Simulation summary

HSE06-D3(BJ)//r2SCAN+rVV10 with a CCSD(T) cluster correction gives the etch step (*O)3SiCl + HF(g) + HF(g) → (*O)3SiF + HCl(g) + HF(g) (HF replacing Cl, with a second HF as the proton's relay) on α-cristobalite SiO2(101) with 4.9 Cl per nm² (1.63 nm² cell) (remark: r2SCAN+rVV10 missed its lab check on barriers) an activation barrier (from the adsorbed state) of 1.38 eV, a transition-state energy (relative to the separated reactants) of 0.95 eV and a reverse barrier (from the adsorbed products) of 1.91 eV.
transition-state theory on r2SCAN+rVV10 predicts that the reaction C4H9S* → C4H8 + SH* at a full inhibitor layer of butanethiol (bound by BuSH + OH* → C4H9S* + H2O; 4.1 per nm²) on amorphous MoO3 with 4.1 OH per nm² (a model of molybdenum's native oxide) (1.46 nm² cell) (remark: this method missed its lab check on layers' densities and losses; its electronic state is in doubt; may be too low, as electrons probably enter the slab's coarsely sampled conduction band; one patch of a glass that a learned potential made) has a Arrhenius activation energy of the forward reaction (250 °C) of 1.94 eV, a log10 of the prefactor of the forward reaction in s⁻¹ (250 °C) of 13.6, a log10 of the rate constant of the forward reaction in s⁻¹ (250 °C) of -5.1 and a log10 of the reverse rate constant in s⁻¹ (250 °C) of 1.6.
r²SCAN gives a Zn atom (bonded to 4 O; 3.58 Å from the defect) at an O vacancy (charge +2; the missing O was bonded to 3 In and 1 Zn; nearest metals In at 2.3 Å, Zn at 2.5 Å, In at 2.7 Å, In at 3.2 Å and In at 3.3 Å) in a-InZnO (In:Zn = 1:2) (remark: such values missed their lab check; a learned potential made the glass; the sign means little, as η is near 1) a quadrupole coupling C_Q of ⁶⁷Zn of -24.0 MHz and a field-gradient asymmetry η of 0.93.
HSE06 on r2SCAN geometries predicts that a Ga atom (neighbours O at 1.78, 1.89 and 1.90 Å; H at 1.58 Å; nearest metal Zn at 3.07 Å; 1.58 Å from the defect) at an O vacancy holding one H (charge -1; as H on metal; the missing O was bonded to 1 In, 2 Ga and 1 Zn; nearest metals Ga at 1.8 Å, In at 2.5 Å, Ga at 2.5 Å, Zn at 2.7 Å and Zn at 2.9 Å) in InGaZnO4 (amorphous, low density, 5.53 g/cm³) (remark: such values missed their lab check; a learned potential made the glass; it may ionize in a larger cell; metals trap two of the electrons, and in HSE06 such forms are almost never as stable as charge +1; includes a lasting rearrangement of the glass) has a quadrupole coupling C_Q of ⁷¹Ga of -26.7 MHz and a field-gradient asymmetry η of 0.34.
scalar-relativistic r2SCAN predicts that the isolated neutral Ni–Mo diatomic system (lowest electronic state found, the interaction energy over the bare nuclei's repulsion) (remark: not checked against measurements) has a screening function (0.6 Å apart) of 0.0358, a screening function (0.7 Å apart) of 0.0224, a screening function (0.8 Å apart) of 0.0144, a screening function (0.9 Å apart) of 0.00950, a screening function (1 Å apart) of 0.00634 and a screening function (1.1 Å apart) of 0.00421.
optB88-vdW//rev-vdW-DF2 predicts that the dissociation of adsorbed H2 into 2 H adatoms on Rh(111) with CO preadsorbed at 9.9 nm⁻² (1.01 nm² cell) (remark: not checked against measurements) has a reaction energy (each species adsorbed separately) of -0.49 eV.
ωB97M-V/SMD//B3LYP-D4 with 12 explicit outer waters gives the binding of C2H2O4 to [Si(OH)4] in water to give [Si(C2HO4)(OH)3(H2O)] (ligand, in any protonation state: oxalate) (remark: not checked against measurements, and ωB97M-V/SMD's mean absolute error on binding constants is 1.8 log units) a log10 of the equilibrium constant at 25 °C of -6.1 and a standard Gibbs energy of reaction at 25 °C of 34.9 kJ/mol.
LAK on r2SCAN geometries predicts that an O atom (bonded to 1 In, 1 Ga and 1 Zn at 1.85 to 2.15 Å) in amorphous mixed oxide of indium, gallium and zinc in the atomic proportions 4:2:3 (defect-free, quenched sample 6) (remark: such values missed their lab check; a learned potential made the glass) has a quadrupole coupling C_Q of ¹⁷O of 3.49 MHz.
LAK ΔSCF on r2SCAN geometries predicts that a metal with a share of the trapped electrons at an O vacancy (charge 0) in a-InZnO (In:Zn = 1:1) (remark: not checked against measurements; a learned potential made the glass; some sites may ionize in a larger cell; some sites aren't minima in HSE06; some sites include a lasting rearrangement of the glass) has a core-level In 3d binding-energy shift (relative to its element's mean in the defect-free film, mean over 15 sites where that is In) of -0.16 eV, a core-level In 3d binding-energy shift (relative to its element's mean in the defect-free film, lowest of 15 sites where that is In) of -0.70 eV, a core-level In 3d binding-energy shift (relative to its element's mean in the defect-free film, highest of 15 sites where that is In) of 0.20 eV, a scatter (1σ) of the core-level In 3d binding-energy shift (over 15 sites where that is In) of 0.21 eV, a core-level In 3d binding-energy shift (relative to its element's mean in the defect-free film, mean over the 5 sites where it's bonded to 3 O) of -0.11 eV and a core-level In 3d binding-energy shift (relative to its element's mean in the defect-free film, mean over the 6 sites where it's bonded to 4 O) of -0.18 eV.
r2SCAN+rVV10 gives initially bare NiAl(110), after adsorbing 4.3 I per nm² (0.92 nm² cell) a mean Bader charge before the modification (surface Ni bonded to 1 I of the added atoms) of -1.81 e, a mean Bader charge after the modification (surface Ni bonded to 1 I of the added atoms) of -1.61 e, a mean length of the intact back bonds to Al before the modification (surface Ni bonded to 1 I of the added atoms) of 2.448 Å and a mean length of the intact back bonds to Al after the modification (surface Ni bonded to 1 I of the added atoms) of 2.461 Å.
r2SCAN-D4//PBE0-D3(BJ) predicts that the gas-phase reaction SiHCl3 + H2O → SiCl3(OH) + H2 (remark: not checked against measurements; the barrier from the reactants' complex may be much higher) has an activation enthalpy at 298 K (one step, from separated reactants) of 124.5 kJ/mol.
HSE06 + a hydrogenic model with r2SCAN's band mass predicts that a S dopant on an As site (S_{As}) in In3AlAs4 [P-43m, #215] (an ordered alloy) (remark: spin-orbit coupling matters here, and is left out; this method missed its lab check) has a transition level above valence band (+1/0) of 1.04 eV and a transition level below conduction band (+1/0) of 0.00 eV.
r2SCAN+rVV10 gives the reaction O-[C4H12NSi]* + Ru(EtCp)2 → O-Ru(EtCp)* + [C4H12NSi]EtCp (Ru(EtCp)2 = bis(ethylcyclopentadienyl)ruthenium) at a full inhibitor layer of bis(dimethylamino)dimethylsilane (bound by SiMe2(NMe2)2 + H* → SiC4H12N* + C2H7N; 2.0 per nm²) on OH/NH-covered β-Si3N4(0001), with 6.0 OH nm⁻² and 6.0 NH nm⁻² (1.50 nm² cell) (remark: not checked against measurements; from a constrained structure, not a true saddle; the slab has a lower form) a transition-state energy (relative to the separated reactants) of 7.79 eV and an activation barrier (from the adsorbed state) of 8.38 eV.
a mean-field microkinetic model on RPBE//rev-vdW-DF2 (worse than guessing on published processes) predicts that Ru deposition on an Ru(10-11) substrate by thermal ALD with sequential exposures to RuO4 and then N2H4 (doses: 10 Pa for 2 s then 100 Pa for 10 s, with 5 s purges) (remark: this model missed its lab check; self-limited growth) has a net Ru growth per cycle (200 °C) of 0.57 atoms/nm².
GGA-PBEsol gives the band of the Sn-H stretch of SnH3 bonded to Si (the higher in wavenumber of 2 such; one mode per cell) at the reacting site after the step SnH4(g) → SnH3* + H* (at the two atoms of one dimer (bare Si and bare Si)) on clean 2×1-reconstructed Si(001) surface (2.4 nm² cell) (remark: the product may have lower forms) a mean length of the stretching bonds of 1.714 Å.
r2SCAN+rVV10 predicts that a free-standing (011) film of 8 cation layers cut from polar orthorhombic (Pca21) Hf0.5Zr0.5O2 (polar axis c, Hf and Zr in alternate planes, with 1 NH3 taken up on each face per 37 Å² cell) (remark: not checked against measurements; it may have no barrier to the lower form; only metastable) has a mean bond length in cation layer 7 (counted from the polarization's positive face) of 2.128 Å and a mean bond length in cation layer 8 (counted from the polarization's positive face) of 2.107 Å.